Simulation summary

formula; space group; theory; remark; electron band mass [mₑ]
SnPbNa2Cl6; #146; TASK; doubtful; 1.11